Calculated properties

crystal & symmetry & functional & result \\
\hline
La2Pd4InSi3 & P-4m2 & DFT-r2SCAN & G-modulus 40.2 GPa; Young's modulus of elasticity 109 GPa; Poisson's ratio 0.35; mass per unit volume 7.74 g/cm³; modulus of hydrostatic compression 120 GPa; universal elastic anisotropy index 0.60 \\
RbTa(PO4)2 & C2/m & DFT-HSE06 & computed bandgap energy 5.1 eV \\
Ru3 V1 & P63/mmc, no. 194 & DFT-r2SCAN & real dielectric function ε_1(633 nm) 9.5; ε_2 at 633 nm 48 \\
Mo1 Se2 Te2 W1 & P3m1, no. 156 & r2SCAN+rVV10 & formation energy per atom -0.4 eV atom⁻¹ \\
As4 Fe2 Pd2 Zr3 & Pm, no. 6 & DFT-r2SCAN & worst-axis resistivity scaling figure of merit ρ_0 × λ 155 ×10⁻¹⁶ Ω m²; transport spin polarization -26 % \\
Fe14AlGe & Cmmm & DFT-r2SCAN & magnetisation μ_0M 2.19 T; spin polarization of the density of states at the Fermi level -34 % \\
Bi1 Sb1 U1 & P4/nmm, no. 129 & r2SCAN+rVV10 & ħω_p 2.80 eV; Fermi velocity v_F (rms) 4.03 ×10⁵ m/s; product of resistivity and mean free path 29.6 ×10⁻¹⁶ Ω m²; smallest principal plasma frequency 1.38 eV; maximum plasma energy ħω_p 3.29 eV; ρλ product along the best axis 22.0 ×10⁻¹⁶ Ω m² \\
O8 P2 Sr1 V1 Zn1 & P-1, no. 2 & DFT-HSE06 & computed min. direct gap 3.35 eV \\
In3 Ir2 Ni1 Y3 & P-62m, no. 189 & DFT-r2SCAN & electric field gradient (EFG) V_zz at indium nuclei -1.84 ×10²¹ V/m²; In quadrupolar asymmetry parameter η_Q 0.51; size of the In NMR quadrupolar coupling C_Q 34.4 MHz; In NQR frequency ν_NQR (highest line) 5.61 MHz \\
O6 Ru2 Zn1 & P321, no. 150 & DFT-r2SCAN & g(E_F) 0.10 per eV per atom \\
Br2 Ca6 H1 N3 & P-3m1, no. 164 & DFT-r2SCAN & shortest Ca–N distance 2.44 angstrom; shortest Ca–H distance 2.68 angstrom; shortest Ca–Br distance 3.07 angstrom \\
Cl6 Cs3 Sn1 & P21/c, no. 14 & r2SCAN+rVV10 & average atomic basin volume of cesium from Bader analysis 39.2 Å^3; average atomic basin volume of tin from Bader analysis 16.5 Å^3; average atomic basin volume of chlorine from Bader analysis 36.1 Å^3 \\
O7 Sn2 Ti2 Zn1 & C2/c, no. 15 & r2SCAN+rVV10 & elastic constant C46 0.0 GPa \\
Ag1 Ce1 Cl6 Rb1 & P-31c, no. 163 & r2SCAN+rVV10 & m_h* (ab plane) 23 m₀ \\
Bi1 Pd3 & P63/mmc, no. 194 & DFT-r2SCAN & ħω_p 4.43 eV; Fermi velocity v_F (rms) 4.30 ×10⁵ m/s; product of resistivity and mean free path 13.0 ×10⁻¹⁶ Ω m²; smallest principal plasma frequency 3.74 eV; maximum plasma energy ħω_p 5.55 eV; ρλ product along the best axis 8.80 ×10⁻¹⁶ Ω m² \\
In3 Pt2 Sc2 Ti1 & Amm2, no. 38 & DFT-r2SCAN & formation energy per atom -0.8 eV atom⁻¹ \\